Computed values

formula	symmetry	method	remark	energy of mixing from Mg4STe3 and Zn4STe3 in the Pmm2 structure [meV/atom]
orthorhombic MgSTe<sub>3</sub>Zn<sub>3</sub>	Pmm2	SCAN	doubtful: it includes the strain energy of another functional's geometry	-20.78